the study of a defect in HSE06 (with r2SCAN's lattice and size correction) gives Ru replacing Ga in Ga8BiAs7 in F-43m, no. 216 a donor ionisation energy EC − ED calculated with HSE06 of 0.19 eV and a deepest defect energy level above the VBM or below the CBM, whichever is closer (DFT-HSE06) of 0.19 eV.